Computed values

Crystal  Space group  Theory  Remark  net magnetic moment μ [Bohr magnetons per atom]
LiBeF3  R-3c  r2SCAN0  -  0.0
La3FeO5  C2/m  r2SCAN+U  the magnetic order is undecided  0.0